Calculated properties

polar tetragonal (P4mm) PbTiO3(001) slab between the (001) faces of two short-circuited platinum electrodes, 17 cation planes thick, ending in TiO2, fcc Pt strained to fit the film, abrupt single-domain model, with Nb in place of all the outermost cations at its top interface, polarized toward the top interface, planes counted from the interface that the polarization points away from; r2SCAN+rVV10 (remark: not checked against measurements); density of states at the Fermi level in cation plane 7 1.7e-06 per eV per cation; density of states at the Fermi level in cation plane 8 9.9e-07 per eV per cation; density of states at the Fermi level in cation plane 9 3.3e-07 per eV per cation; density of states at the Fermi level in cation plane 10 1.5e-06 per eV per cation; density of states at the Fermi level in cation plane 11 7.8e-06 per eV per cation; density of states at the Fermi level in cation plane 12 1.6e-05 per eV per cation
Pca2_1 Hf0.5Zr0.5O2 (100) slab in vacuum (6 cation layers), polarization along the c axis, alternating Hf/Zr layers, coverage of 1 NH3 per 26 Å² on each surface; r2SCAN+rVV10 (remark: not checked against measurements); mean bond length of NH2 bound to 2 cations (at the polarization's negative face) 2.24 Å; mean Bader charge of NH2 bound to 2 cations (at the polarization's negative face) -0.57 e; mean bond length of O bound to 2 cations (at the polarization's negative face) 2.01 Å; mean Bader charge of O bound to 2 cations (at the polarization's negative face) -1.26 e; mean bond length of O bound to 3 cations (at the polarization's negative face) 2.15 Å; mean Bader charge of O bound to 3 cations (at the polarization's negative face) -1.35 e
hexagonal AlN (P6_3mc), substitutional Cd on the Al site at the (10-10) IDB*, defect charge of -1; r²SCAN (remark: not checked against measurements); segregation energy (on the site nearest the fault plane, negative if bound) -0.008 eV; segregation energy (on the lowest site near the fault, negative if bound) -0.047 eV
gas-phase reaction Ti(OiPr)4 + HF → TiF(OiPr)3 + iPrOH; ωB97M-V//PBE0-D3(BJ) (remark: not checked against measurements; the reactants first form a complex; the barrier from the reactants' complex may be much higher); activation enthalpy at 298 K (one step, from separated reactants) -26.1 kJ/mol; Gibbs energy of activation at 298 K and 1 bar (one step, from separated reactants) 20 kJ/mol; Gibbs energy of activation at 500 K and 1 bar (one step, from separated reactants) 52 kJ/mol; Gibbs energy of activation at 700 K and 1 bar (one step, from separated reactants) 83 kJ/mol